{"compound": "neutral P atom interacting with a neutral Hf atom in vacuum", "system": "lowest-energy state found, with respect to the isolated atoms", "method": "scalar-relativistic ωB97M-V", "remark": "not checked against measurements", "interaction energy ΔE_int at 0.25 Å [eV]": 10078.4, "interaction energy ΔE_int at 0.3 Å [eV]": 6393.9, "interaction energy ΔE_int at 0.35 Å [eV]": 4270.9, "interaction energy ΔE_int at 0.4 Å [eV]": 2966.9, "interaction energy ΔE_int at 0.45 Å [eV]": 2110.0, "interaction energy ΔE_int at 0.5 Å [eV]": 1520.3}
{"compound": "alpha-quartz silica", "space_group": "P3221, trigonal", "system": "Ge_Si–Sn_Si pair, charge state 0", "method": "r2SCAN meta-GGA", "remark": "such values missed their lab check", "initial-state O 1s BE shift vs. pristine bulk (one atom, 4.3 Å from defect center) [eV]": 0.06, "initial-state Si 2p BE shift vs. pristine bulk (one atom, 4.6 Å from defect center) [eV]": -0.13, "initial-state O 1s BE shift vs. pristine bulk (one atom, 5.1 Å from defect center) [eV]": 0.11}
{"compound": "gas-phase reaction [GaMe2(SMe)]2 → 2 GaMe2(SMe)", "method": "ωB97M(2)//PBE0-D3(BJ)", "remark": "not checked against measurements", "298 K dissociation enthalpy [kJ mol⁻¹]": 140.9}
{"compound": "diamond cubic silicon", "space_group": "Fd-3m, cubic", "system": "Au_Si–In_Si pair, total spin moment of 1 μB in the +1 charge state and 2 μB in the 0 charge state", "method": "DD-r2SCAN", "remark": "the spin is unsure", "mass-weighted atomic displacement between the relaxed +1 and 0 charge states [amu^½ Å]": 1.59, "largest atom displacement on changing charge state, +1/0 [Å]": 0.08}
{"compound": "bare Cu(111)", "system": "MoO2Cl2 adsorbed on a full inhibitor layer of acetic acid (bound by AcOH → C2H3O2* + ½ H2; 6.7 per nm²), 1.48 nm² cell, gas at 10 Pa", "method": "transition-state theory on r2SCAN+rVV10", "remark": "not checked against measurements; with estimated vibrations", "log10(equilibrium coverage) of the molecularly adsorbed species at 400 °C, as a fraction of sites and with reactions neglected": -9.3}
{"compound": "reaction Ir(acac)(CO)2* → Ir(CO)2* + acac* on Ir(111) precovered with 2.5 acac per nm²", "system": "1.61 nm² cell, acac: acetylacetonate", "method": "harmonic transition-state theory on RPBE//rev-vdW-DF2", "remark": "DFT didn't follow the whole path; may be too fast, as any rise to the separated fragments isn't counted", "log10 of the unblocked reaction probability per gas-surface encounter at 300 °C (no blocking by the layer)": -39.9}
{"compound": "product complex of the gas-phase silylation Nb((CH3)3CN)(N(CH3)2)3 + Si2H6 → Nb((CH3)3CN)(N(CH3)2)2(SiH3) + SiH3N(CH3)2", "system": "spin singlet", "method": "PBE0-D3(BJ)//ωB97X-D3(BJ)", "remark": "not checked against measurements", "relative enthalpy at 298 K (vs. separated reactants) [kJ mol⁻¹]": -2.2}
{"compound": "*SiCl3CH3 → *SiCl2CH3 + *Cl on TaSi2(10-12) (Si-terminated)", "method": "harmonic transition-state theory on r2SCAN+rVV10//rev-vdW-DF2", "remark": "the same calculation in rev-vdW-DF2 missed its lab check on barriers", "log10(k_f/s⁻¹) at 200 °C": 5.1, "log10(k_f/s⁻¹) at 300 °C": 6.3, "log10(k_f/s⁻¹) at 400 °C": 7.2, "log10 of the site-normalized backward rate constant in s⁻¹ at unit coverages, 300 °C": -0.6, "common logarithm of the reaction probability per molecule striking the surface from the gas at 300 °C": -6.3}
{"compound": "cobalt monosilicide", "space_group": "P213, cubic", "system": "free-standing 0.78 nm diameter [100] nanowire, 20 atoms/cell, cell formula Co10Si10", "method": "RPBE on rescaled r2SCAN geometries", "remark": "functionals differ widely on its moments; another spin state competes", "largest atomic moment, m_max [μ_B]": 0.77, "minimum atomic magnetic moment m_min (negative when opposite to the largest moment) [μ_B]": -0.26, "sum of local magnetic moments per 20-atom cell [μ_B]": 1.59}
{"compound": "AlN(10-10) fully covered with Al–NH2 and N–H groups (one adsorbate per top-layer Al or N)", "system": "band of the Al-N stretch of NH2 bonded to Al (mixed with the motion of the slab's own bonds; 2 modes per cell) at the reacting site before the step N-H* + SiMe3(NMe2) → N-SiMe3* + HNMe2, simulation cell of 0.9 nm²", "method": "GGA-PBEsol", "remark": "not checked against measurements; rough, from few k-points", "infrared intensity per cell, sum of the two in-plane polarizations [km/mol]": 40}
{"compound": "Sr and Ti co-doped wurtzite AlN (4.17% and 4.17% of cation sites, respectively)", "system": "fully relaxed, single Al44Sr2Ti2N48 SQS", "method": "r2SCAN meta-GGA", "remark": "not checked against measurements", "cell length a [Å]": 3.153, "cell length c [Å]": 5.023}
{"compound": "self-trapped holes (peroxide, charge state +2) in amorphous In-Zn-O (In:Zn = 2:1)", "system": "on atoms within a few Å of an O site at the top of the valence band, originally bonded to Zn at 1.91 Å, Zn at 2.13 Å, In at 2.14 Å, In at 2.18 Å", "method": "HSE06 hybrid DFT", "remark": "a learned potential made the glass; not checked against measurements, and a related check on crystals missed; one site in one model; includes a lasting rearrangement of the glass", "(2+/0) level's depth below the conduction band minimum [eV]": 0.95, "(2+/0) level relative to the valence band maximum [eV]": 0.95}